Within r2SCAN+rVV10, the 197Au Mössbauer spectrum of Au1 Cs3 Te1 in P2_1/m, monoclinic is found to have an Au quadrupole splitting of -2.87 mm/s, a gold electric field gradient (Vzz) of -25.2 ×10²¹ V/m² and a quadrupole asymmetry parameter for gold of 0.67.
The 197Au Mössbauer spectrum of Au6 Ca2 Pd1 in P-3m1, trigonal was studied in r2SCAN meta-GGA, where its Au quadrupole splitting equals -2.25 mm/s, its gold electric field gradient (Vzz) equals -20.2 ×10²¹ V/m² and its quadrupole asymmetry parameter for gold equals 0.58.
Within r2SCAN meta-GGA, the 197Au Mössbauer spectrum of Ag4 Au2 In1 in C2/m, monoclinic is found to have an Au quadrupole splitting of 2.06 mm/s, a gold electric field gradient (Vzz) of 19.4 ×10²¹ V/m² and a quadrupole asymmetry parameter for gold of 0.11.
Within r2SCAN meta-GGA, the 197Au Mössbauer spectrum of Au2 Ca5 In1 in I4/mcm, tetragonal is found to have an Au quadrupole splitting of -1.65 mm/s, a gold electric field gradient (Vzz) of -15.5 ×10²¹ V/m² and a quadrupole asymmetry parameter for gold of 0.14.
Within r2SCAN meta-GGA, the 193Ir Mössbauer spectrum of B4 Ir2 La2 Rh3 in Fmmm, orthorhombic is found to have an Ir quadrupole splitting of 2.88 mm/s, an iridium electric field gradient (Vzz) of 18.5 ×10²¹ V/m² and a quadrupole asymmetry parameter for iridium of 0.23.
The 193Ir Mössbauer spectrum of La2MgIr2 in Immm was studied in r2SCAN meta-GGA, where its Ir quadrupole splitting equals -4.66 mm/s, its iridium electric field gradient (Vzz) equals -27.6 ×10²¹ V/m² and its quadrupole asymmetry parameter for iridium equals 0.78.
The 197Au Mössbauer spectrum of Au1 Cu1 H6 Rb2 in I4/mmm, tetragonal was studied in r2SCAN meta-GGA, where its Au quadrupole splitting equals 9.14 mm/s, its gold electric field gradient (Vzz) equals 86.1 ×10²¹ V/m² and its quadrupole asymmetry parameter for gold equals 0.00.
Within r2SCAN meta-GGA, the 197Au Mössbauer spectrum of MgAg3Au2 in Cmmm is found to have an Au quadrupole splitting of -0.49 mm/s, a gold electric field gradient (Vzz) of -4.43 ×10²¹ V/m² and a quadrupole asymmetry parameter for gold of 0.49.
Within r2SCAN meta-GGA, the 193Ir Mössbauer spectrum of Ge2 Ir1 Pd1 in Pmc2_1, orthorhombic is found to have an Ir quadrupole splitting of 1.80 mm/s, an iridium electric field gradient (Vzz) of 11.1 ×10²¹ V/m² and a quadrupole asymmetry parameter for iridium of 0.54.
The 197Au Mössbauer spectrum of Au2 Ga2 La1 Zn1 in P-3m1, trigonal was studied in r2SCAN meta-GGA, where its Au quadrupole splitting equals 0.77 mm/s, its gold electric field gradient (Vzz) equals 7.21 ×10²¹ V/m² and its quadrupole asymmetry parameter for gold equals 0.00.
The 193Ir Mössbauer spectrum of Ge2 Ir1 Sm1 in Immm, orthorhombic was studied in r2SCAN meta-GGA, where its Ir quadrupole splitting equals -2.72 mm/s, its iridium electric field gradient (Vzz) equals -16.0 ×10²¹ V/m² and its quadrupole asymmetry parameter for iridium equals 0.80.
Within r2SCAN meta-GGA, the 193Ir Mössbauer spectrum of Ca1 Ir1 La2 Mg1 in P4/mmm, tetragonal is found to have an Ir quadrupole splitting of -8.16 mm/s, an iridium electric field gradient (Vzz) of -52.9 ×10²¹ V/m² and a quadrupole asymmetry parameter for iridium of 0.00.
Within r2SCAN meta-GGA, the 193Ir Mössbauer spectrum of Ir2 Ti3 Zn1 in P-3m1, trigonal is found to have an Ir quadrupole splitting of 1.24 mm/s, an iridium electric field gradient (Vzz) of 8.02 ×10²¹ V/m² and a quadrupole asymmetry parameter for iridium of 0.00.
The 193Ir Mössbauer spectrum of Ga2 Ir3 La1 in P6/mmm, hexagonal was studied in r2SCAN meta-GGA, where its Ir quadrupole splitting equals -2.77 mm/s, its iridium electric field gradient (Vzz) equals -16.0 ×10²¹ V/m² and its quadrupole asymmetry parameter for iridium equals 0.87.
Within r2SCAN+rVV10, the 197Au Mössbauer spectrum of Au4 Cs1 P2 Rb1 in I-4m2, tetragonal is found to have an Au quadrupole splitting of -6.53 mm/s, a gold electric field gradient (Vzz) of -59.3 ×10²¹ V/m² and a quadrupole asymmetry parameter for gold of 0.48.
The 197Au Mössbauer spectrum of Sr5AuAs2O in Cmc21 was studied in r2SCAN+rVV10, where its Au quadrupole splitting equals 2.81 mm/s, its gold electric field gradient (Vzz) equals 26.2 ×10²¹ V/m² and its quadrupole asymmetry parameter for gold equals 0.26.